DFT results

Calculations on the (010) surface of MnB4 (Pnnm) (8.0 Å film) with DFT-r2SCAN yield a near-Fermi-level density of states (DOS, window half-width ≈ 0.2 eV) of 0.187 states/eV per atom, a DOS spin polarization near EF of -23.47 % and a maximum spin magnetic moment on a single atom of 1.854 Bohr magnetons.
Calculations on Zr on the Hf site (next to 10 Hf and 2 In) in hexagonal Hf5In (No. 189) (1/30 substitution) with DFT-r2SCAN yield a substitution energy E_sub of -0.06 eV.
With DFT-PBEsol, we obtain for Mn on the Ti site in tetragonal Ti2MoBi (No. 123) (1/16 substitution) a near-Fermi-level density of states (DOS, window half-width ≈ 0.4 eV) of 0.778 states/eV per atom, a DOS spin polarization near EF of 1.96 %, a M_tot per cell of 3.259 Bohr magnetons and a maximum spin magnetic moment on a single atom of 3.107 Bohr magnetons.
With HSE03, we obtain for a (101)-oriented tetragonal Sc2Ge surface (No. 129) (10.6 Å thick layer) a calculated E_gap of 0.00 eV.
With SevenNet-0 (machine-learned potential), we obtain for CaLaCo4P4 (P4/mmm) an average volume per atom of 15.1 A^3/atom.
Calculations on Fe2PtB2 (P4/mbm) with r2SCAN+SOC yield a net spin moment of 1.08 μB/atom.
With DFT-HSE06, we obtain for monoclinic In8P2SnAs5 (No. 3) (closely spaced dopants) a calculated energy gap between occupied and unoccupied states of 0.000 eV.
With DFT-r2SCAN, we obtain for the (100) surface of Be4CdTe5 (I-4m2) (4.1 Å film) an ionization potential of 5.10 eV.
Calculations on orthorhombic ZnCdHg8S4Se6 (No. 21) with DFT-HSE06 (remark: doubtful: it includes the strain energy of another functional's geometry) yield a mixing energy relative to CdHg4S2Se3 and ZnHg4S2Se3 in the I-4m2 structure of -2.483 meV atom⁻¹.
With MS-B86bl, we obtain for Mn on the Mg site (next to 4 Mg and 12 Zn) in trigonal Mg3IrZn8 (No. 156) (1/9 substitution) (remark: doubtful: it includes the strain energy of another functional's geometry) a substitution energy E_sub of 0.11 eV.
Calculations on a (100)-oriented tetragonal La3Si2C2 surface (No. 139) (9.5 Å thick layer) with DFT (LDA) yield a WF of 3.39 eV.
With SOGGA, we obtain for cubic YRhCd4 (No. 216) a Hill-averaged Poisson ratio of 0.284, a polycrystalline longitudinal sound velocity of 4.326 km/s, a polycrystalline shear wave velocity of 2.374 km/s and a Debye temperature (elastic) of 292.6 K.
With DFT-PBEsol, we obtain for Nb on the Mg site in magnesium metasilicate post-perovskite (1/12 substitution) a M_tot per cell of 1 Bohr magnetons and a maximum spin magnetic moment on a single atom of 0.559 Bohr magnetons.
With EAM (force field), we obtain for CuAgAl12 (C2/m) a bulk modulus K of 86 GPa.
Calculations on a (110)-oriented tetragonal NbW5Mo4 surface (No. 123) (8.9 Å thick layer) with DFT-HSE06 yield a WF of 4.81 eV.
With DFT-HSE06, we obtain for a (110)-oriented tetragonal AgIn5 surface (No. 123) (9.2 Å thick layer) (remark: doubtful) a near-Fermi-level density of states (DOS, window half-width ≈ 0.2 eV) of 0.376 states/eV per atom.